Relaxed structures from a DFT study of interstitial W at the Frank partial of vacancy type in Si (Fd-3m)

They can include metastable forms and reference structures, such as a clean host or a free molecule. Learned potentials proposed many of the starting structures, and made any amorphous part.

The defect in the dipole's cell (Si616W), relaxed in r2SCAN:
617
Lattice="21.269 -20.057 -2.2998 19.0102 20.057 1.6686 0 0 15.3992" pbc="T T T"
Si 33.998 -6.027 -0.584
Si 34.019 -3.624 -0.596
Si 29.334 -3.329 -0.635
Si 36.264 -2.78 -0.607
Si 31.813 -7.029 -0.549
Si 22.981 -13.419 -0.356
Si 22.994 -11.078 -0.362
Si 29.703 -10.62 -0.441
Si 25.217 -10.241 -0.391
Si 25.216 -7.908 -0.391
Si 20.735 -7.298 -0.358
Si 27.389 -6.978 -0.424
Si 20.728 -4.988 -0.355
Si 27.397 -4.667 -0.413
Si 16.348 -4.161 -0.351
Si 22.931 -4.229 -0.365
Si 22.958 -1.936 -0.375
Si 25.141 -1.176 -0.403
Si 18.645 -1.138 -0.392
Si 18.435 -17.279 -0.323
Si 20.707 -16.536 -0.336
Si 20.727 -14.191 -0.333
Si 16.198 -13.298 -0.291
Si 16.202 -10.939 -0.288
Si 18.481 -10.332 -0.325
Si 18.497 -8.013 -0.336
Si 14.021 -6.868 -0.294
Si 14.042 -4.535 -0.333
Si 11.76 -9.695 -0.188
Si 11.73 -7.309 -0.161
Si 24.987 1.093 -0.233
Si 7.353 -6.046 -0.082
Si 7.389 -3.631 -0.041
Si 9.661 -2.882 -0.049
Si 2.821 -0.386 0.049
Si 0.575 0.385 0.03
Si 27.288 1.414 -0.039
Si 7.318 0.434 0.132
Si 9.555 -0.349 0.241
Si 30.638 -3.85 1.287
Si 32.853 -2.839 1.31
Si 13.209 -1.364 1.264
Si 33.054 -0.402 1.258
Si 39.71 -0.384 1.32
Si 37.468 0.395 1.307
Si 30.898 0.537 1.338
Si 30.669 -6.3 1.373
Si 15.49 -1.132 1.417
Si 30.657 3.028 1.444
Si 32.926 3.712 1.397
Si 32.937 6.12 1.424
Si 26.366 -13.281 1.543
Si 26.385 -10.911 1.53
Si 28.568 -9.918 1.496
Si 28.593 -7.537 1.487
Si 24.105 -7.169 1.543
Si 26.303 -3.921 1.528
Si 19.706 -1.918 1.518
Si 21.877 -1.166 1.546
Si 15.447 1.133 1.516
Si 28.554 7.388 1.504
Si 28.52 9.769 1.528
Si 21.86 -17.295 1.586
Si 24.119 -16.503 1.576
Si 17.319 -14.116 1.627
Si 24.136 -14.143 1.566
Si 19.594 -13.425 1.598
Si 19.615 -11.087 1.596
Si 21.866 -10.33 1.568
Si 15.11 -10.079 1.645
Si 21.881 -7.998 1.566
Si 15.108 -7.736 1.627
Si 17.398 -7.232 1.59
Si 17.421 -4.933 1.577
Si 24.11 -4.84 1.555
Si 19.642 -4.224 1.569
Si 12.97 -3.646 1.59
Si 26.146 -1.607 1.643
Si 21.779 1.136 1.625
Si 17.557 1.949 1.583
Si 23.967 4.161 1.627
Si 26.256 4.597 1.639
Si 26.267 6.929 1.607
Si 21.785 8.038 1.644
Si 21.794 10.358 1.646
Si 24.073 10.992 1.614
Si 24.086 13.351 1.626
Si 12.836 -10.623 1.72
Si 23.942 1.877 1.676
Si 17.367 4.228 1.667
Si 12.777 4.424 1.734
Si 19.568 5.004 1.653
Si 19.547 7.312 1.667
Si 14.985 7.812 1.71
Si 15.008 10.174 1.716
Si 17.238 11.045 1.685
Si 17.262 13.397 1.687
Si 19.521 14.185 1.665
Si 19.552 16.535 1.675
Si 21.827 17.29 1.664
Si 8.41 -6.983 1.828
Si 10.656 -6.356 1.788
Si 10.665 -3.94 1.834
Si 12.796 6.804 1.752
Si 10.536 10.61 1.769
Si 3.968 -3.55 1.914
Si 6.242 -2.803 1.901
Si 3.995 2.79 1.949
Si 10.7 3.139 1.931
Si 6.232 3.646 1.938
Si 6.237 6.036 1.913
Si 8.416 7.036 1.88
Si 6.2 -0.392 2.033
Si 27.752 0.113 1.969
Si 3.962 0.399 1.986
Si 10.58 0.673 2.223
Si 29.734 -0.658 3.018
Si 12.628 -0.119 3.132
Si 34 -3.639 3.241
Si 36.251 -2.788 3.237
Si 36.345 -0.394 3.23
Si 34.128 0.422 3.211
Si 31.823 -7.038 3.296
Si 34.004 -6.037 3.267
Si 29.578 -3.142 3.267
Si 34.044 2.839 3.305
Si 36.31 3.577 3.282
Si 29.709 -10.62 3.411
Si 27.467 -6.82 3.419
Si 27.5 -4.44 3.439
Si 16.511 -1.892 3.353
Si 18.667 -1.139 3.438
Si 14.237 1.589 3.436
Si 29.624 4.028 3.389
Si 29.624 6.437 3.41
Si 31.871 7.048 3.365
Si 18.443 -17.277 3.53
Si 20.715 -16.527 3.515
Si 20.739 -14.177 3.517
Si 22.995 -13.395 3.494
Si 23.02 -11.044 3.487
Si 18.475 -10.34 3.524
Si 25.249 -10.18 3.458
Si 18.489 -8.021 3.513
Si 25.278 -7.822 3.457
Si 20.727 -7.304 3.493
Si 20.725 -4.996 3.492
Si 14.041 -4.534 3.517
Si 16.347 -4.158 3.499
Si 22.926 -4.23 3.484
Si 22.801 -1.945 3.521
Si 18.586 1.161 3.496
Si 20.735 1.924 3.539
Si 25.172 7.791 3.532
Si 25.166 10.134 3.528
Si 27.44 10.69 3.468
Si 16.183 -13.314 3.558
Si 16.194 -10.952 3.561
Si 14.019 -6.867 3.556
Si 24.915 -1.134 3.562
Si 27.323 3.687 3.556
Si 13.98 3.874 3.633
Si 20.666 4.232 3.567
Si 16.17 4.823 3.604
Si 22.883 4.944 3.554
Si 16.155 7.151 3.626
Si 22.892 7.248 3.558
Si 18.382 7.996 3.598
Si 18.392 10.329 3.604
Si 13.863 10.897 3.646
Si 20.647 11.098 3.577
Si 13.877 13.277 3.637
Si 20.669 13.437 3.585
Si 16.112 14.139 3.615
Si 22.947 14.147 3.558
Si 16.138 16.503 3.615
Si 18.401 17.297 3.605
Si 11.757 -9.696 3.661
Si 11.729 -7.31 3.688
Si 24.867 1.134 3.667
Si 11.658 7.499 3.689
Si 11.683 9.894 3.687
Si 7.351 -6.044 3.768
Si 7.389 -3.631 3.808
Si 9.661 -2.882 3.8
Si 27.143 1.386 3.831
Si 9.561 6.311 3.803
Si 2.823 -0.386 3.901
Si 0.578 0.386 3.883
Si 7.371 2.866 3.866
Si 9.555 3.882 3.851
Si 7.32 0.433 3.983
Si 9.558 -0.35 4.091
Si 30.726 0.381 5.001
Si 13.226 -1.365 5.112
Si 32.963 -0.415 5.082
Si 30.696 -6.314 5.236
Si 30.714 -3.879 5.207
Si 32.891 -2.855 5.182
Si 39.713 -0.385 5.172
Si 37.473 0.395 5.162
Si 32.889 3.671 5.24
Si 28.571 -9.898 5.337
Si 28.602 -7.508 5.332
Si 15.511 -1.132 5.264
Si 30.619 2.928 5.257
Si 32.919 6.09 5.272
Si 21.863 -17.292 5.436
Si 24.122 -16.498 5.424
Si 24.14 -14.136 5.415
Si 19.593 -13.424 5.445
Si 26.369 -13.272 5.389
Si 19.617 -11.085 5.443
Si 26.391 -10.897 5.376
Si 21.87 -10.323 5.415
Si 21.889 -7.991 5.411
Si 17.391 -7.237 5.439
Si 24.116 -7.151 5.386
Si 17.418 -4.939 5.425
Si 24.119 -4.822 5.399
Si 19.637 -4.227 5.418
Si 26.308 -3.871 5.382
Si 12.971 -3.645 5.439
Si 19.646 -1.921 5.395
Si 21.792 -1.157 5.448
Si 15.456 1.133 5.357
Si 17.567 1.946 5.419
Si 26.26 6.924 5.447
Si 28.548 7.38 5.352
Si 28.517 9.764 5.376
Si 17.316 -14.12 5.474
Si 15.104 -10.085 5.492
Si 15.103 -7.741 5.475
Si 26.106 -1.572 5.513
Si 21.708 1.143 5.49
Si 17.369 4.225 5.514
Si 23.949 4.178 5.487
Si 26.246 4.591 5.468
Si 19.568 4.999 5.499
Si 19.548 7.308 5.513
Si 21.786 8.031 5.488
Si 21.794 10.353 5.492
Si 17.237 11.044 5.536
Si 24.07 10.994 5.458
Si 17.258 13.397 5.538
Si 24.085 13.352 5.473
Si 19.518 14.184 5.515
Si 19.548 16.534 5.528
Si 21.826 17.289 5.517
Si 12.831 -10.631 5.567
Si 10.656 -6.355 5.637
Si 23.849 1.903 5.568
Si 12.778 4.426 5.584
Si 12.796 6.808 5.603
Si 14.986 7.814 5.56
Si 15.005 10.176 5.566
Si 10.544 10.608 5.62
Si 8.41 -6.982 5.676
Si 10.665 -3.938 5.683
Si 8.42 7.036 5.732
Si 3.97 -3.552 5.763
Si 6.243 -2.803 5.751
Si 27.699 0.157 5.842
Si 3.963 0.4 5.837
Si 3.997 2.79 5.8
Si 10.703 3.137 5.78
Si 6.234 3.646 5.788
Si 6.241 6.037 5.764
Si 6.201 -0.393 5.883
Si 10.587 0.67 6.072
Si 29.693 -0.656 6.864
Si 12.638 -0.118 6.978
Si 34.082 0.415 7.028
Si 34.002 -6.033 7.131
Si 33.997 -3.636 7.127
Si 29.56 -3.127 7.127
Si 36.247 -2.786 7.102
Si 36.314 -0.392 7.065
Si 34.03 2.83 7.145
Si 36.3 3.573 7.127
Si 31.818 -7.024 7.179
Si 16.498 -1.894 7.221
Si 29.616 3.998 7.21
Si 29.619 6.416 7.248
Si 31.864 7.039 7.21
Si 22.993 -13.395 7.341
Si 23.019 -11.044 7.334
Si 29.71 -10.621 7.25
Si 25.248 -10.179 7.305
Si 25.277 -7.821 7.302
Si 20.726 -7.304 7.336
Si 27.464 -6.819 7.265
Si 20.724 -4.997 7.339
Si 27.497 -4.439 7.286
Si 16.343 -4.161 7.347
Si 22.926 -4.23 7.33
Si 18.65 -1.139 7.325
Si 14.252 1.589 7.284
Si 27.438 10.691 7.314
Si 18.436 -17.275 7.376
Si 20.711 -16.527 7.362
Si 20.737 -14.178 7.365
Si 16.181 -13.315 7.405
Si 16.192 -10.953 7.409
Si 18.473 -10.34 7.371
Si 18.488 -8.022 7.36
Si 14.017 -6.869 7.405
Si 14.038 -4.536 7.366
Si 22.793 -1.946 7.386
Si 24.906 -1.132 7.445
Si 18.55 1.161 7.357
Si 20.688 1.928 7.407
Si 27.305 3.722 7.396
Si 20.656 4.236 7.423
Si 22.872 4.953 7.416
Si 22.885 7.255 7.413
Si 25.164 7.802 7.37
Si 18.385 7.993 7.447
Si 25.163 10.14 7.371
Si 20.648 11.095 7.425
Si 20.669 13.435 7.433
Si 22.947 14.143 7.408
Si 11.756 -9.697 7.508
Si 11.727 -7.311 7.537
Si 24.809 1.137 7.523
Si 13.983 3.872 7.482
Si 16.172 4.821 7.453
Si 16.157 7.15 7.475
Si 11.658 7.503 7.543
Si 11.682 9.9 7.545
Si 18.393 10.327 7.453
Si 13.862 10.898 7.5
Si 13.874 13.277 7.496
Si 16.109 14.138 7.469
Si 16.121 16.502 7.468
Si 18.39 17.296 7.455
Si 7.352 -6.046 7.618
Si 7.39 -3.632 7.658
Si 9.662 -2.882 7.651
Si 0.58 0.388 7.733
Si 27.067 1.443 7.67
Si 7.373 2.864 7.714
Si 9.557 3.879 7.699
Si 9.565 6.307 7.651
Si 2.824 -0.387 7.751
Si 7.322 0.432 7.831
Si 9.56 -0.351 7.94
Si 30.745 0.389 8.838
Si 32.976 -0.402 8.938
Si 13.211 -1.362 8.965
Si 39.702 -0.383 9.014
Si 37.456 0.397 8.999
Si 30.659 -6.276 9.108
Si 30.627 -3.81 9.13
Si 32.853 -2.834 9.057
Si 15.491 -1.132 9.122
Si 30.614 2.925 9.09
Si 32.882 3.672 9.082
Si 32.916 6.09 9.118
Si 26.366 -13.282 9.234
Si 26.385 -10.912 9.221
Si 28.569 -9.918 9.176
Si 28.594 -7.538 9.171
Si 24.107 -7.159 9.23
Si 24.118 -4.826 9.244
Si 26.314 -3.889 9.239
Si 15.453 1.133 9.22
Si 28.545 7.381 9.189
Si 28.517 9.764 9.22
Si 21.859 -17.295 9.283
Si 24.119 -16.503 9.271
Si 17.315 -14.117 9.321
Si 24.136 -14.144 9.262
Si 19.591 -13.425 9.293
Si 19.614 -11.086 9.29
Si 21.866 -10.328 9.262
Si 15.106 -10.083 9.341
Si 21.882 -7.994 9.255
Si 15.104 -7.74 9.324
Si 17.393 -7.236 9.288
Si 17.414 -4.938 9.272
Si 19.632 -4.228 9.264
Si 12.971 -3.645 9.29
Si 19.676 -1.923 9.265
Si 21.835 -1.164 9.336
Si 21.68 1.136 9.344
Si 17.563 1.949 9.29
Si 23.942 4.174 9.343
Si 26.227 4.638 9.298
Si 26.249 6.957 9.288
Si 21.785 8.038 9.344
Si 21.794 10.358 9.345
Si 24.073 10.989 9.311
Si 24.086 13.348 9.324
Si 12.832 -10.627 9.415
Si 26.155 -1.57 9.364
Si 23.811 1.896 9.428
Si 17.366 4.228 9.369
Si 12.779 4.423 9.433
Si 19.566 5.003 9.356
Si 19.547 7.311 9.368
Si 14.987 7.812 9.41
Si 15.007 10.175 9.418
Si 17.238 11.043 9.385
Si 17.259 13.396 9.388
Si 19.52 14.183 9.364
Si 19.55 16.533 9.372
Si 21.827 17.288 9.363
Si 8.411 -6.985 9.526
Si 10.657 -6.357 9.487
Si 10.666 -3.94 9.534
Si 12.798 6.804 9.452
Si 10.541 10.616 9.483
Si 3.969 -3.552 9.612
Si 6.243 -2.804 9.6
Si 27.683 0.243 9.627
Si 3.997 2.79 9.647
Si 10.703 3.137 9.63
Si 6.234 3.646 9.635
Si 6.241 6.036 9.608
Si 8.42 7.035 9.574
Si 6.203 -0.393 9.731
Si 3.965 0.399 9.685
Si 10.58 0.672 9.923
Si 29.675 -0.511 10.718
Si 12.627 -0.118 10.833
Si 36.266 -2.78 10.937
Si 36.323 -0.388 10.916
Si 34.096 0.43 10.88
Si 31.813 -7.029 11.01
Si 33.997 -6.025 10.981
Si 34.023 -3.623 10.957
Si 34.027 2.841 10.991
Si 36.299 3.577 10.976
Si 29.606 4.02 11.039
Si 29.704 -10.622 11.1
Si 25.215 -7.909 11.147
Si 27.388 -6.982 11.099
Si 27.399 -4.67 11.139
Si 29.321 -3.294 11.079
Si 16.493 -1.893 11.068
Si 14.239 1.589 11.139
Si 29.617 6.43 11.09
Si 31.864 7.043 11.055
Si 18.434 -17.277 11.224
Si 20.706 -16.536 11.211
Si 20.727 -14.19 11.213
Si 22.98 -13.42 11.19
Si 22.993 -11.079 11.183
Si 18.475 -10.339 11.221
Si 25.215 -10.242 11.151
Si 18.49 -8.02 11.209
Si 20.728 -7.305 11.186
Si 20.717 -4.997 11.183
Si 14.041 -4.535 11.216
Si 16.347 -4.161 11.2
Si 22.916 -4.237 11.173
Si 18.643 -1.137 11.171
Si 18.569 1.164 11.223
Si 27.288 3.802 11.221
Si 25.171 7.793 11.235
Si 25.166 10.134 11.23
Si 27.441 10.687 11.164
Si 16.186 -13.308 11.255
Si 16.195 -10.947 11.258
Si 14.02 -6.868 11.255
Si 22.899 -1.949 11.261
Si 20.713 1.93 11.282
Si 13.98 3.873 11.333
Si 20.661 4.237 11.278
Si 16.169 4.823 11.305
Si 22.876 4.96 11.269
Si 16.156 7.151 11.327
Si 22.888 7.261 11.266
Si 18.383 7.995 11.299
Si 18.393 10.329 11.305
Si 20.648 11.097 11.277
Si 20.67 13.437 11.284
Si 16.113 14.139 11.319
Si 22.949 14.143 11.258
Si 16.141 16.503 11.314
Si 18.402 17.297 11.301
Si 11.759 -9.696 11.359
Si 11.73 -7.31 11.387
Si 25.06 -1.178 11.355
Si 24.778 1.09 11.364
Si 26.996 1.542 11.422
Si 11.659 7.498 11.392
Si 11.685 9.893 11.395
Si 13.864 10.897 11.352
Si 13.877 13.278 11.352
Si 7.353 -6.047 11.467
Si 7.39 -3.632 11.508
Si 9.662 -2.883 11.501
Si 9.555 3.882 11.548
Si 9.562 6.311 11.499
Si 2.821 -0.386 11.596
Si 0.573 0.386 11.577
Si 7.371 2.865 11.563
Si 7.32 0.433 11.682
Si 9.557 -0.35 11.791
Si 30.805 0.579 12.637
Si 13.207 -1.364 12.816
Si 32.987 -0.367 12.799
Si 37.463 0.397 12.849
Si 30.643 -6.318 12.93
Si 30.735 -3.867 12.921
Si 32.89 -2.82 12.877
Si 39.706 -0.383 12.865
Si 32.892 3.692 12.933
Si 28.561 -9.934 13.034
Si 28.562 -7.559 13.027
W 29.211 -1.547 12.956
Si 15.488 -1.132 12.97
Si 30.601 3.014 12.955
Si 32.921 6.106 12.967
Si 28.553 7.379 13.046
Si 21.857 -17.297 13.134
Si 24.117 -16.507 13.123
Si 24.131 -14.149 13.113
Si 19.588 -13.433 13.144
Si 26.362 -13.29 13.088
Si 19.604 -11.098 13.142
Si 26.376 -10.923 13.074
Si 21.853 -10.353 13.114
Si 21.86 -8.026 13.109
Si 17.4 -7.232 13.139
Si 24.079 -7.225 13.084
Si 17.424 -4.934 13.125
Si 24.044 -4.907 13.095
Si 19.645 -4.225 13.117
Si 26.227 -4.064 13.075
Si 12.97 -3.646 13.14
Si 19.677 -1.92 13.099
Si 26.536 -1.753 13.13
Si 15.448 1.133 13.069
Si 17.558 1.95 13.141
Si 28.52 9.763 13.073
Si 17.314 -14.118 13.173
Si 15.113 -10.077 13.192
Si 15.11 -7.734 13.175
Si 21.835 -1.163 13.152
Si 21.738 1.14 13.215
Si 17.366 4.229 13.219
Si 23.96 4.183 13.19
Si 26.253 4.61 13.187
Si 19.567 5.004 13.207
Si 26.262 6.939 13.161
Si 19.548 7.312 13.218
Si 21.786 8.039 13.196
Si 21.794 10.359 13.196
Si 17.239 11.044 13.236
Si 24.074 10.99 13.164
Si 24.087 13.349 13.175
Si 17.262 13.397 13.238
Si 19.521 14.185 13.215
Si 19.552 16.535 13.224
Si 21.828 17.288 13.214
Si 12.839 -10.618 13.268
Si 10.657 -6.357 13.337
Si 27.846 0.432 13.326
Si 23.886 1.908 13.294
Si 12.777 4.424 13.284
Si 12.796 6.804 13.303
Si 14.986 7.812 13.261
Si 15.008 10.174 13.268
Si 10.537 10.608 13.326
Si 8.411 -6.985 13.376
Si 10.665 -3.94 13.384
Si 8.416 7.035 13.424
Si 3.97 -3.551 13.463
Si 6.243 -2.803 13.45
Si 3.961 0.399 13.533
Si 3.995 2.789 13.497
Si 10.7 3.14 13.48
Si 6.232 3.645 13.485
Si 6.237 6.035 13.458
Si 6.2 -0.392 13.581
Si 10.578 0.674 13.772
Si 12.625 -0.118 14.682
Si 34.119 0.439 14.736
Si 36.337 -0.387 14.77
Si 30.021 -0.322 14.753
Si 34.031 2.85 14.845
Si 36.302 3.577 14.826
Si 16.494 -1.894 14.913
Si 29.633 4.048 14.933
Si 31.878 7.055 14.911
Si 14.237 1.589 14.988
Si 29.631 6.45 14.959
Si 27.442 10.687 15.015
Si 18.57 1.162 15.066
Si 20.715 1.929 15.122
Si 27.333 3.731 15.119
Si 20.665 4.237 15.124
Si 22.882 4.958 15.115
Si 22.89 7.259 15.116
Si 25.173 7.794 15.09
Si 18.383 7.996 15.148
Si 25.167 10.135 15.082
Si 20.648 11.099 15.127
Si 20.671 13.438 15.134
Si 22.949 14.145 15.108
Si 13.979 3.873 15.183
Si 16.168 4.823 15.155
Si 16.156 7.151 15.176
Si 11.657 7.499 15.241
Si 11.682 9.894 15.24
Si 18.393 10.329 15.154
Si 13.862 10.897 15.199
Si 13.879 13.277 15.193
Si 16.113 14.141 15.167
Si 16.137 16.505 15.164
Si 18.4 17.297 15.153
Si 7.37 2.867 15.414
Si 9.553 3.884 15.399
Si 9.559 6.313 15.351
